Relaxed structures from a DFT study of the etch step (*Ge)GeCl3 + Cl2(g) → *GeCl + GeCl4(g) (Cl2 breaking the last Ge-Ge back bond; once the site has reacted with 2 Cl2) on Si0.5Ge0.5(100)-(2×1), with one Cl on each dimer atom

They can include metastable forms, forms that only their symmetry keeps from distorting, and reference structures, such as a clean host or a free molecule. Many lattices were held, and may come from another functional. Learned potentials proposed many of the starting structures, and made any amorphous part.

A slab (10 Cl, 28 Ge, 16 H and 28 Si atoms), relaxed in r2SCAN+rVV10 with the first 32 atoms held:
82
Lattice="11.0667 0 0 0 11.0667 0 0 0 25" pbc="T T F"
H 3.596 0.844 6.008
H 9.13 0.837 6.005
H 4.705 1.918 6.013
H 10.255 1.961 6.027
H 0.814 3.578 6.035
H 6.37 3.603 6.013
H 1.926 4.693 6.019
H 7.489 4.716 6.039
H 9.122 6.337 6.039
H 3.593 6.367 6
H 4.722 7.495 6.027
H 10.248 7.492 6.04
H 0.82 9.111 6.042
H 6.348 9.117 6.04
H 1.931 10.231 6.012
H 7.464 10.232 6.009
Ge 2.767 0 6.954
Ge 8.3 0 6.954
Si 0 2.767 6.954
Ge 5.533 2.767 6.954
Ge 2.767 5.533 6.954
Si 8.3 5.533 6.954
Si 0 8.3 6.954
Si 5.533 8.3 6.954
Si 1.383 1.383 8.337
Ge 6.917 1.383 8.337
Si 4.15 4.15 8.337
Ge 9.683 4.15 8.337
Si 1.383 6.917 8.337
Si 6.917 6.917 8.337
Ge 4.15 9.683 8.337
Ge 9.683 9.683 8.337
Si 5.525 0.013 9.701
Si 2.728 2.806 9.699
Si 0.062 5.505 9.714
Ge 5.53 5.523 9.729
Ge 2.753 8.28 9.734
Si 8.27 8.272 9.664
Ge 0 0.05 9.756
Ge 8.329 2.754 9.781
Ge 9.662 6.875 11.008
Ge 4.131 1.406 11.059
Si 6.933 4.155 11.085
Si 1.406 9.71 11.052
Ge 6.886 9.655 11.057
Si 9.724 1.43 11.212
Si 1.373 4.129 11.175
Ge 4.139 6.902 11.215
Si 2.719 0.015 12.4
Si 8.22 5.562 12.407
Ge 0.04 8.281 12.351
Ge 5.632 2.746 12.482
Si 5.488 8.379 12.54
Ge 8.364 10.981 12.479
Si 11.046 2.811 12.629
Ge 2.795 5.441 12.681
Si 6.957 7.031 13.753
Si 4.028 9.737 13.826
Si 9.83 9.662 13.798
Ge 6.868 1.149 13.909
Si 1.425 1.36 13.872
Ge 9.507 4.258 13.958
Ge 1.276 6.906 13.964
Ge 4.377 4.094 14.079
Ge 8.81 7.918 15.03
Si 4.976 0.328 15.148
Ge 2.17 8.877 15.102
Si 0.472 10.629 15.054
Ge 3.315 2.161 15.168
Si 10.457 6.09 15.199
Ge 8.074 2.699 15.346
Si 5.784 5.713 15.266
Cl 4.357 6.689 16.336
Cl 6.279 2.729 16.704
Cl 7.311 5.527 16.675
Cl 9.545 2.41 16.877
Cl 8.244 8.71 16.969
Cl 5.329 10.628 17.006
Cl 0.023 10.84 17.029
Cl 2.692 2.575 17.203
Cl 10.933 5.722 17.151
Cl 2.373 8.687 17.265

A slab (12 Cl, 28 Ge, 16 H and 28 Si atoms), relaxed in r2SCAN+rVV10 with the first 32 atoms held:
84
Lattice="11.0667 0 0 0 11.0667 0 0 0 25" pbc="T T F"
H 3.596 0.844 6.008
H 9.13 0.837 6.005
H 4.705 1.918 6.013
H 10.255 1.961 6.027
H 0.814 3.578 6.035
H 6.37 3.603 6.013
H 1.926 4.693 6.019
H 7.489 4.716 6.039
H 9.122 6.337 6.039
H 3.593 6.367 6
H 4.722 7.495 6.027
H 10.248 7.492 6.04
H 0.82 9.111 6.042
H 6.348 9.117 6.04
H 1.931 10.231 6.012
H 7.464 10.232 6.009
Ge 2.767 0 6.954
Ge 8.3 0 6.954
Si 0 2.767 6.954
Ge 5.533 2.767 6.954
Ge 2.767 5.533 6.954
Si 8.3 5.533 6.954
Si 0 8.3 6.954
Si 5.533 8.3 6.954
Si 1.383 1.383 8.337
Ge 6.917 1.383 8.337
Si 4.15 4.15 8.337
Ge 9.683 4.15 8.337
Si 1.383 6.917 8.337
Si 6.917 6.917 8.337
Ge 4.15 9.683 8.337
Ge 9.683 9.683 8.337
Si 5.551 0.002 9.714
Si 2.793 2.778 9.654
Si 0.047 5.527 9.687
Ge 5.535 5.516 9.732
Ge 2.739 8.282 9.738
Si 8.254 8.299 9.707
Ge 11.032 0.053 9.762
Ge 8.318 2.739 9.788
Si 1.456 4.153 11.004
Ge 9.628 6.853 11.033
Si 1.348 9.692 11.044
Ge 4.166 1.381 11.071
Si 6.894 4.104 11.102
Si 9.674 1.405 11.249
Ge 4.174 6.936 11.2
Ge 6.925 9.742 11.167
Si 2.73 11.028 12.343
Si 0.152 2.787 12.361
Si 8.195 5.473 12.42
Ge 10.988 8.338 12.388
Ge 5.595 2.752 12.579
Ge 2.746 5.49 12.572
Si 5.53 8.382 12.569
Ge 8.284 0.049 12.773
Si 1.41 1.319 13.726
Ge 9.909 4.288 13.674
Si 6.947 6.952 13.774
Si 4.015 9.725 13.81
Ge 1.299 6.977 13.87
Ge 4.184 4.112 14.007
Si 9.738 9.646 13.982
Ge 6.734 1.327 14.303
Si 0.48 10.67 15.042
Ge 3.135 2.205 15.138
Cl 9.717 2.564 15.098
Si 10.593 6.053 15.115
Ge 8.817 7.732 15.116
Ge 2.148 8.881 15.082
Si 4.732 0.335 15.231
Si 5.685 5.586 15.16
Cl 7.312 4.71 16.09
Cl 4.652 6.613 16.575
Ge 7.435 1.871 16.718
Cl 0.178 0.137 16.984
Cl 2.314 2.835 17.035
Cl 10.961 5.404 16.999
Cl 4.655 10.453 17.045
Cl 7.894 10.841 17.044
Cl 8.292 7.807 17.217
Cl 2.078 8.348 17.192
Cl 5.552 2.408 17.689
Cl 8.79 2.743 18.167

A slab (10 Cl, 27 Ge, 16 H and 28 Si atoms), relaxed in r2SCAN+rVV10 with the first 32 atoms held:
81
Lattice="11.0667 0 0 0 11.0667 0 0 0 25" pbc="T T F"
H 3.596 0.844 6.008
H 9.13 0.837 6.005
H 4.705 1.918 6.013
H 10.255 1.961 6.027
H 0.814 3.578 6.035
H 6.37 3.603 6.013
H 1.926 4.693 6.019
H 7.489 4.716 6.039
H 9.122 6.337 6.039
H 3.593 6.367 6
H 4.722 7.495 6.027
H 10.248 7.492 6.04
H 0.82 9.111 6.042
H 6.348 9.117 6.04
H 1.931 10.231 6.012
H 7.464 10.232 6.009
Ge 2.767 0 6.954
Ge 8.3 0 6.954
Si 0 2.767 6.954
Ge 5.533 2.767 6.954
Ge 2.767 5.533 6.954
Si 8.3 5.533 6.954
Si 0 8.3 6.954
Si 5.533 8.3 6.954
Si 1.383 1.383 8.337
Ge 6.917 1.383 8.337
Si 4.15 4.15 8.337
Ge 9.683 4.15 8.337
Si 1.383 6.917 8.337
Si 6.917 6.917 8.337
Ge 4.15 9.683 8.337
Ge 9.683 9.683 8.337
Si 2.744 2.797 9.649
Si 0.045 5.52 9.691
Ge 5.52 5.549 9.743
Si 8.259 8.272 9.672
Si 5.533 11.058 9.717
Ge 0.025 0.034 9.773
Ge 8.326 2.748 9.776
Ge 2.749 8.288 9.757
Ge 4.111 1.401 11.032
Ge 9.637 6.863 11.014
Si 1.421 4.158 11.058
Si 6.92 4.151 11.069
Ge 6.903 9.646 11.117
Si 1.419 9.703 11.127
Si 9.742 1.432 11.189
Ge 4.157 6.957 11.268
Si 8.215 5.505 12.41
Ge 11.032 8.292 12.378
Si 2.781 0.011 12.476
Si 0.106 2.816 12.455
Ge 5.574 2.788 12.454
Ge 8.38 11.056 12.534
Ge 2.719 5.491 12.617
Si 5.512 8.39 12.692
Ge 6.267 0.686 13.474
Si 1.372 1.35 13.812
Ge 9.779 4.264 13.772
Si 6.942 6.888 13.829
Si 9.737 9.632 13.865
Ge 4.219 4.095 13.981
Ge 1.252 6.95 13.96
Si 4.149 9.904 14.058
Cl 8.958 2.612 14.986
Si 0.381 10.681 15.042
Ge 8.768 7.812 15.091
Ge 2.115 8.915 15.134
Ge 3.071 2.32 15.217
Si 5.64 5.553 15.247
Si 10.486 6.054 15.209
Si 4.418 0.378 15.849
Cl 6.46 0.969 16.009
Cl 4.441 6.802 16.339
Cl 6.804 4.555 16.598
Cl 10.895 0.204 16.928
Cl 2.306 3.179 17.06
Cl 10.704 5.454 17.142
Cl 8.084 8.379 17.075
Cl 1.849 8.359 17.248
Cl 3.954 10.93 17.761

A slab (10 Cl, 27 Ge, 16 H and 28 Si atoms), relaxed in r2SCAN+rVV10 with the first 32 atoms held:
81
Lattice="11.0667 0 0 0 11.0667 0 0 0 25" pbc="T T F"
H 3.596 0.844 6.008
H 9.13 0.837 6.006
H 4.704 1.918 6.013
H 10.255 1.961 6.027
H 0.814 3.578 6.035
H 6.37 3.603 6.013
H 1.926 4.693 6.019
H 7.489 4.716 6.039
H 9.122 6.337 6.039
H 3.593 6.368 6
H 4.722 7.494 6.027
H 10.248 7.492 6.04
H 0.82 9.111 6.042
H 6.348 9.117 6.04
H 1.931 10.231 6.012
H 7.464 10.232 6.009
Ge 2.767 0 6.954
Ge 8.3 0 6.954
Si 0 2.767 6.954
Ge 5.533 2.767 6.954
Ge 2.767 5.533 6.954
Si 8.3 5.533 6.954
Si 0 8.3 6.954
Si 5.533 8.3 6.954
Si 1.383 1.383 8.337
Ge 6.917 1.383 8.337
Si 4.15 4.15 8.337
Ge 9.683 4.15 8.337
Si 1.383 6.917 8.337
Si 6.917 6.917 8.337
Ge 4.15 9.683 8.337
Ge 9.683 9.683 8.337
Si 2.735 2.807 9.637
Si 0.044 5.524 9.707
Ge 5.539 5.535 9.731
Ge 2.752 8.278 9.744
Si 8.267 8.262 9.717
Si 5.538 11.056 9.71
Ge 11.062 0.052 9.755
Ge 8.323 2.754 9.78
Ge 4.073 1.374 10.984
Si 6.922 4.147 11.089
Si 1.445 4.176 11.069
Ge 9.627 6.81 11.092
Si 1.378 9.698 11.056
Ge 6.898 9.675 11.146
Si 9.735 1.448 11.207
Ge 4.168 6.921 11.227
Ge 5.472 2.793 12.36
Ge 11.038 8.318 12.376
Si 2.735 11.044 12.386
Si 0.147 2.818 12.458
Si 8.225 5.404 12.545
Ge 8.353 0.016 12.576
Si 5.534 8.315 12.631
Ge 2.767 5.495 12.661
Ge 6.631 1.242 13.791
Si 1.422 1.342 13.801
Si 4.012 9.698 13.846
Ge 9.965 4.275 13.915
Si 6.954 6.874 13.885
Si 9.746 9.661 13.867
Ge 4.268 4.083 14.044
Ge 1.33 7.04 13.957
Si 0.38 10.716 15.045
Si 4.899 0.327 15.109
Ge 3.252 2.147 15.146
Ge 8.795 7.849 15.107
Ge 2.118 9.013 15.135
Si 10.598 6.189 15.206
Cl 7.125 2.655 15.379
Si 5.64 5.598 15.351
Cl 10.098 2.812 15.582
Cl 4.204 6.805 16.175
Cl 10.896 0.061 16.97
Cl 6.764 5.134 17.004
Cl 5.539 10.904 16.98
Cl 11.046 5.748 17.143
Cl 8.237 8.429 17.116
Cl 2.7 2.613 17.187
Cl 2.375 8.924 17.299

A slab (10 Cl, 27 Ge, 16 H and 28 Si atoms), relaxed in r2SCAN+rVV10 with the first 32 atoms held:
81
Lattice="11.0667 0 0 0 11.0667 0 0 0 25" pbc="T T F"
H 3.596 0.844 6.008
H 9.13 0.837 6.006
H 4.704 1.918 6.013
H 10.255 1.961 6.027
H 0.814 3.578 6.035
H 6.37 3.603 6.013
H 1.926 4.693 6.019
H 7.489 4.716 6.039
H 9.122 6.337 6.039
H 3.593 6.368 6
H 4.722 7.494 6.027
H 10.248 7.492 6.04
H 0.82 9.111 6.042
H 6.348 9.117 6.04
H 1.931 10.231 6.012
H 7.464 10.232 6.009
Ge 2.767 0 6.954
Ge 8.3 0 6.954
Si 0 2.767 6.954
Ge 5.533 2.767 6.954
Ge 2.767 5.533 6.954
Si 8.3 5.533 6.954
Si 0 8.3 6.954
Si 5.533 8.3 6.954
Si 1.383 1.383 8.337
Ge 6.917 1.383 8.337
Si 4.15 4.15 8.337
Ge 9.683 4.15 8.337
Si 1.383 6.917 8.337
Si 6.917 6.917 8.337
Ge 4.15 9.683 8.337
Ge 9.683 9.683 8.337
Si 2.789 2.778 9.677
Si 0.045 5.524 9.686
Ge 5.525 5.531 9.735
Ge 2.743 8.291 9.744
Si 8.258 8.286 9.672
Si 5.537 11.059 9.724
Ge 11.05 0.05 9.761
Ge 8.313 2.753 9.778
Si 1.417 4.139 11.033
Ge 9.661 6.905 11.005
Ge 4.2 1.408 11.11
Si 6.918 4.147 11.09
Ge 6.868 9.625 11.123
Si 1.382 9.715 11.07
Si 9.67 1.402 11.213
Ge 4.153 6.936 11.223
Si 2.747 -0.001 12.391
Si 0.09 2.793 12.416
Si 8.225 5.554 12.367
Ge 11.029 8.345 12.403
Ge 5.7 2.768 12.599
Ge 2.713 5.493 12.574
Ge 8.293 10.985 12.573
Si 5.51 8.318 12.667
Ge 9.838 4.357 13.658
Si 1.378 1.346 13.765
Ge 4.195 4.124 13.944
Si 6.96 6.851 13.871
Ge 1.295 6.982 13.935
Si 9.712 9.64 13.936
Si 3.984 9.723 13.887
Ge 6.765 0.998 14.158
Cl 8.918 2.867 14.967
Si 0.387 10.72 15.049
Ge 3.147 2.255 15.107
Ge 8.801 7.768 15.138
Ge 2.079 8.943 15.133
Si 4.715 0.391 15.24
Si 10.562 6.063 15.153
Si 5.603 5.518 15.265
Cl 7.893 0.349 16.026
Cl 4.509 6.874 16.333
Cl 6.568 4.362 16.646
Cl 0.038 0.267 16.963
Cl 10.925 5.362 17.029
Cl 2.602 2.859 17.114
Cl 8.223 8.116 17.195
Cl 4.855 10.928 17.203
Cl 2.119 8.588 17.281

A slab (14 Cl, 28 Ge, 16 H and 28 Si atoms), relaxed in r2SCAN+rVV10 with the first 32 atoms held:
86
Lattice="11.0667 0 0 0 11.0667 0 0 0 30" pbc="T T F"
H 3.596 0.844 6.008
H 9.13 0.837 6.005
H 4.705 1.918 6.013
H 10.255 1.961 6.027
H 0.814 3.578 6.035
H 6.37 3.603 6.013
H 1.926 4.693 6.019
H 7.489 4.716 6.039
H 9.122 6.337 6.039
H 3.593 6.367 6
H 4.722 7.495 6.027
H 10.248 7.492 6.04
H 0.82 9.111 6.042
H 6.348 9.117 6.04
H 1.931 10.231 6.012
H 7.464 10.232 6.009
Ge 2.767 0 6.954
Ge 8.3 0 6.954
Si 0 2.767 6.954
Ge 5.533 2.767 6.954
Ge 2.767 5.533 6.954
Si 8.3 5.533 6.954
Si 0 8.3 6.954
Si 5.533 8.3 6.954
Si 1.383 1.383 8.337
Ge 6.917 1.383 8.337
Si 4.15 4.15 8.337
Ge 9.683 4.15 8.337
Si 1.383 6.917 8.337
Si 6.917 6.917 8.337
Ge 4.15 9.683 8.337
Ge 9.683 9.683 8.337
Si 5.552 0.001 9.713
Si 2.792 2.778 9.654
Si 0.045 5.527 9.687
Ge 5.533 5.517 9.733
Ge 2.739 8.283 9.737
Si 8.254 8.299 9.707
Ge 11.031 0.054 9.763
Ge 8.318 2.74 9.787
Si 1.454 4.154 11.004
Ge 9.628 6.853 11.034
Si 1.348 9.691 11.044
Ge 4.167 1.381 11.069
Si 6.896 4.106 11.1
Si 9.673 1.407 11.249
Ge 4.171 6.937 11.202
Ge 6.923 9.741 11.167
Si 2.73 11.03 12.34
Si 0.151 2.789 12.362
Si 8.193 5.474 12.422
Ge 10.987 8.339 12.389
Ge 5.596 2.752 12.572
Ge 2.74 5.492 12.574
Si 5.528 8.383 12.57
Ge 8.282 0.049 12.771
Si 1.409 1.318 13.723
Ge 9.906 4.288 13.678
Si 6.942 6.951 13.777
Si 4.01 9.726 13.809
Ge 1.294 6.976 13.876
Ge 4.182 4.107 13.996
Si 9.734 9.647 13.982
Ge 6.73 1.328 14.299
Si 0.476 10.673 15.039
Ge 3.132 2.207 15.135
Cl 9.71 2.563 15.099
Si 10.586 6.054 15.12
Ge 8.812 7.734 15.116
Ge 2.143 8.884 15.083
Si 4.73 0.333 15.23
Si 5.673 5.584 15.158
Cl 7.295 4.711 16.1
Cl 4.625 6.605 16.566
Ge 7.427 1.872 16.716
Cl 0.188 0.153 16.978
Cl 2.3 2.888 17.007
Cl 10.95 5.416 17.01
Cl 4.692 10.42 17.031
Cl 7.913 10.847 17.033
Cl 8.281 7.812 17.216
Cl 2.076 8.365 17.198
Cl 5.542 2.384 17.699
Cl 8.783 2.75 18.167
Cl 2.578 0.53 19.76
Cl 0.919 1.564 20.122

A slab (14 Cl, 28 Ge, 16 H and 28 Si atoms), relaxed in r2SCAN+rVV10 with the first 32 atoms held:
86
Lattice="11.0667 0 0 0 11.0667 0 0 0 30" pbc="T T F"
H 3.596 0.844 6.008
H 9.13 0.837 6.005
H 4.705 1.918 6.013
H 10.255 1.961 6.027
H 0.814 3.578 6.035
H 6.37 3.603 6.013
H 1.926 4.693 6.019
H 7.489 4.716 6.039
H 9.122 6.337 6.039
H 3.593 6.367 6
H 4.722 7.495 6.027
H 10.248 7.492 6.04
H 0.82 9.111 6.042
H 6.348 9.117 6.04
H 1.931 10.231 6.012
H 7.464 10.232 6.009
Ge 2.767 0 6.954
Ge 8.3 0 6.954
Si 0 2.767 6.954
Ge 5.533 2.767 6.954
Ge 2.767 5.533 6.954
Si 8.3 5.533 6.954
Si 0 8.3 6.954
Si 5.533 8.3 6.954
Si 1.383 1.383 8.337
Ge 6.917 1.383 8.337
Si 4.15 4.15 8.337
Ge 9.683 4.15 8.337
Si 1.383 6.917 8.337
Si 6.917 6.917 8.337
Ge 4.15 9.683 8.337
Ge 9.683 9.683 8.337
Si 5.551 0.002 9.715
Si 2.793 2.777 9.654
Si 0.046 5.527 9.688
Ge 5.534 5.517 9.732
Ge 2.739 8.284 9.738
Si 8.254 8.299 9.706
Ge 11.031 0.055 9.761
Ge 8.317 2.74 9.789
Si 1.457 4.154 11.004
Ge 9.627 6.852 11.034
Si 1.348 9.694 11.044
Ge 4.166 1.382 11.072
Si 6.893 4.106 11.102
Si 9.674 1.406 11.249
Ge 4.175 6.939 11.2
Ge 6.925 9.741 11.166
Si 2.73 11.03 12.345
Si 0.153 2.787 12.36
Si 8.193 5.474 12.423
Ge 10.986 8.342 12.386
Ge 5.592 2.756 12.578
Ge 2.748 5.492 12.571
Si 5.532 8.384 12.572
Ge 8.284 0.047 12.771
Si 1.41 1.32 13.729
Ge 9.909 4.287 13.672
Si 6.947 6.953 13.78
Si 4.016 9.727 13.811
Ge 1.301 6.981 13.863
Ge 4.183 4.113 14.01
Si 9.737 9.645 13.984
Ge 6.73 1.327 14.296
Si 0.478 10.67 15.044
Ge 3.132 2.208 15.142
Cl 9.72 2.561 15.095
Si 10.6 6.051 15.109
Ge 8.823 7.729 15.117
Ge 2.148 8.883 15.08
Si 4.729 0.338 15.232
Si 5.687 5.585 15.168
Cl 7.32 4.711 16.091
Cl 4.654 6.603 16.588
Ge 7.432 1.862 16.704
Cl 0.175 0.133 16.987
Cl 2.31 2.835 17.042
Cl 10.984 5.402 16.988
Cl 4.651 10.46 17.049
Cl 7.884 10.825 17.016
Cl 8.309 7.798 17.225
Cl 2.084 8.346 17.19
Cl 5.554 2.414 17.678
Cl 8.796 2.717 18.153
Cl 9.448 5.715 20.233
Cl 10.884 4.356 20.431

A slab (14 Cl, 28 Ge, 16 H and 28 Si atoms), relaxed in r2SCAN+rVV10 with the first 32 atoms held:
86
Lattice="11.0667 0 0 0 11.0667 0 0 0 30" pbc="T T F"
H 3.596 0.844 6.008
H 9.13 0.837 6.005
H 4.705 1.918 6.013
H 10.255 1.961 6.027
H 0.814 3.578 6.035
H 6.37 3.603 6.013
H 1.926 4.693 6.019
H 7.489 4.716 6.039
H 9.122 6.337 6.039
H 3.593 6.367 6
H 4.722 7.495 6.027
H 10.248 7.492 6.04
H 0.82 9.111 6.042
H 6.348 9.117 6.04
H 1.931 10.231 6.012
H 7.464 10.232 6.009
Ge 2.767 0 6.954
Ge 8.3 0 6.954
Si 0 2.767 6.954
Ge 5.533 2.767 6.954
Ge 2.767 5.533 6.954
Si 8.3 5.533 6.954
Si 0 8.3 6.954
Si 5.533 8.3 6.954
Si 1.383 1.383 8.337
Ge 6.917 1.383 8.337
Si 4.15 4.15 8.337
Ge 9.683 4.15 8.337
Si 1.383 6.917 8.337
Si 6.917 6.917 8.337
Ge 4.15 9.683 8.337
Ge 9.683 9.683 8.337
Si 5.551 0.002 9.715
Si 2.793 2.777 9.654
Si 0.046 5.527 9.688
Ge 5.534 5.517 9.731
Ge 2.74 8.283 9.738
Si 8.253 8.3 9.706
Ge 11.032 0.054 9.761
Ge 8.317 2.74 9.789
Si 1.458 4.153 11.004
Ge 9.627 6.854 11.033
Si 1.35 9.695 11.043
Ge 4.167 1.383 11.072
Si 6.893 4.105 11.102
Si 9.674 1.405 11.248
Ge 4.174 6.936 11.201
Ge 6.924 9.74 11.167
Si 2.73 11.031 12.345
Si 0.154 2.786 12.359
Si 8.192 5.475 12.421
Ge 10.986 8.343 12.383
Ge 5.592 2.756 12.58
Ge 2.748 5.491 12.573
Si 5.53 8.382 12.572
Ge 8.284 0.047 12.771
Si 1.41 1.32 13.73
Ge 9.908 4.287 13.667
Si 6.945 6.952 13.78
Si 4.013 9.725 13.812
Ge 1.3 6.982 13.859
Ge 4.183 4.112 14.013
Si 9.737 9.646 13.983
Ge 6.732 1.326 14.297
Si 0.478 10.67 15.042
Ge 3.134 2.206 15.145
Cl 9.72 2.562 15.09
Si 10.6 6.051 15.103
Ge 8.823 7.728 15.115
Ge 2.145 8.881 15.081
Si 4.73 0.335 15.232
Si 5.687 5.584 15.169
Cl 7.319 4.707 16.093
Cl 4.658 6.607 16.59
Ge 7.441 1.861 16.705
Cl 0.176 0.136 16.985
Cl 2.318 2.829 17.048
Cl 10.991 5.395 16.977
Cl 4.654 10.456 17.048
Cl 7.891 10.823 17.013
Cl 8.316 7.796 17.223
Cl 2.078 8.342 17.191
Cl 5.566 2.407 17.687
Cl 8.81 2.714 18.15
Cl 9.519 5.784 20.214
Cl 10.982 4.449 20.379

A slab (14 Cl, 28 Ge, 16 H and 28 Si atoms), relaxed in r2SCAN+rVV10 with the first 32 atoms held:
86
Lattice="11.0667 0 0 0 11.0667 0 0 0 30" pbc="T T F"
H 3.596 0.844 6.008
H 9.13 0.837 6.005
H 4.705 1.918 6.013
H 10.255 1.961 6.027
H 0.814 3.578 6.035
H 6.37 3.603 6.013
H 1.926 4.693 6.019
H 7.489 4.716 6.039
H 9.122 6.337 6.039
H 3.593 6.367 6
H 4.722 7.495 6.027
H 10.248 7.492 6.04
H 0.82 9.111 6.042
H 6.348 9.117 6.04
H 1.931 10.231 6.012
H 7.464 10.232 6.009
Ge 2.767 0 6.954
Ge 8.3 0 6.954
Si 0 2.767 6.954
Ge 5.533 2.767 6.954
Ge 2.767 5.533 6.954
Si 8.3 5.533 6.954
Si 0 8.3 6.954
Si 5.533 8.3 6.954
Si 1.383 1.383 8.337
Ge 6.917 1.383 8.337
Si 4.15 4.15 8.337
Ge 9.683 4.15 8.337
Si 1.383 6.917 8.337
Si 6.917 6.917 8.337
Ge 4.15 9.683 8.337
Ge 9.683 9.683 8.337
Si 2.744 2.803 9.643
Si 0.046 5.523 9.707
Ge 5.537 5.532 9.727
Ge 2.751 8.278 9.743
Si 8.264 8.267 9.717
Si 5.537 11.06 9.711
Ge 11.058 0.052 9.753
Ge 8.323 2.753 9.781
Ge 4.086 1.377 11.001
Si 1.373 9.697 11.048
Si 6.917 4.145 11.085
Si 1.452 4.176 11.066
Ge 9.627 6.814 11.085
Ge 6.899 9.686 11.147
Si 9.731 1.447 11.209
Ge 4.166 6.916 11.222
Si 0.147 2.821 12.447
Ge 5.493 2.793 12.389
Ge 11.04 8.315 12.372
Si 2.722 11.045 12.378
Si 8.211 5.421 12.526
Ge 8.351 0.022 12.593
Si 5.524 8.325 12.614
Ge 2.771 5.491 12.667
Ge 6.627 1.227 13.833
Si 1.418 1.347 13.797
Si 3.979 9.677 13.826
Ge 9.937 4.277 13.876
Si 6.947 6.898 13.865
Si 9.752 9.66 13.864
Ge 1.316 7.024 13.958
Ge 4.276 4.084 14.059
Si 0.38 10.721 15.044
Si 4.867 0.289 15.095
Ge 3.252 2.139 15.149
Ge 8.794 7.851 15.098
Ge 2.097 8.997 15.134
Si 10.577 6.168 15.192
Si 5.656 5.619 15.34
Cl 7.038 2.521 15.548
Cl 10.005 2.776 15.504
Cl 4.224 6.796 16.208
Cl 6.87 5.177 16.931
Cl 5.476 10.776 16.949
Cl 10.889 0.089 16.963
Cl 11.017 5.697 17.126
Cl 8.259 8.442 17.112
Cl 2.685 2.589 17.192
Cl 2.33 8.883 17.299
Cl 9.11 3.208 18.98
Cl 5.731 2.537 19.317
Cl 8.053 11.048 19.542
Ge 7.671 2.017 19.979
Cl 7.815 2.333 22.065
